| formula | system | theory | remark | result |
|---|---|---|---|---|
| metal-ferroelectric-metal stack of (111)-oriented Pca2_1 Hf0.5Zr0.5O2 and Rh(111) electrodes at zero bias | 6 cation planes thick, ordered alloy, fcc Rh strained to fit the film, abrupt single-domain model, polarization counted from cubic fluorite, polarized from bottom to top, with one O vacancy just under cation plane 6 from the bottom (by its place in the cubic fluorite), on a site that is threefold in the bulk, one per 45 Å², neutral cell | r2SCAN+rVV10 | not checked against measurements | vacancy formation energy (relative to O2 at 0 K, uncorrected) 4.90 eV; number of electrons that the defect gives the bottom electrode's own atoms (Bader) 0.09; number of electrons that the defect gives the top electrode's own atoms (Bader) 0.61 |
| ferroelectric o-phase (Pca21) Hf0.5Zr0.5O2 (001) layer between two grounded Mo (110) contacts | 8 cation planes thick, ordered alloy, bcc Mo strained to fit the film, abrupt single-domain model, polarization counted from cubic fluorite, polarized from bottom to top, with one O vacancy in the outermost layer at the bottom interface, one per 79 Å², neutral cell | LDA on r2SCAN+rVV10 geometries | not checked against measurements | vacancy formation energy (relative to O2 at 0 K, uncorrected) 4.65 eV |
| TiN/o-Hf0.5Zr0.5O2/TiN stack in short circuit ((001)-oriented Pca2_1 film, Ti-terminated (111) electrodes) | 8 cation planes thick, ordered alloy, rock-salt TiN strained to fit the film, abrupt single-domain model, polarization counted from cubic fluorite, polarized from bottom to top, with one O vacancy in the outermost layer at the bottom interface, one per 79 Å², neutral cell | PBEsol on r2SCAN+rVV10 geometries | not checked against measurements; the film became distorted at an interface | vacancy formation energy (relative to O2 at 0 K, uncorrected) 5.54 eV |
| ferroelectric o-phase (Pca21) Hf0.5Zr0.5O2 (111) layer between two grounded Ru (0001) contacts | 6 cation planes thick, ordered alloy, hcp Ru strained to fit the film, abrupt single-domain model, polarization counted from cubic fluorite, polarized from bottom to top, with one O vacancy just above cation plane 1 from the bottom (by its place in the cubic fluorite), on a site that is threefold in the bulk, one per 45 Å², neutral cell | LDA on r2SCAN+rVV10 geometries | not checked against measurements | vacancy formation energy (relative to O2 at 0 K, uncorrected) 5.44 eV |
| RuO2/o-Hf0.5Zr0.5O2/RuO2 stack in short circuit ((001)-oriented Pca2_1 film, O-terminated (100) electrodes) | 8 cation planes thick, ordered alloy, rutile RuO2 strained to fit the film, abrupt single-domain model, polarization counted from cubic fluorite, polarized from bottom to top, with one O vacancy in the outermost layer at the bottom interface, one per 79 Å², neutral cell | RPBE on r2SCAN+rVV10 geometries | not checked against measurements; an energy is sensitive to spin; the film became distorted at an interface | vacancy formation energy (relative to O2 at 0 K, uncorrected) 1.16 eV |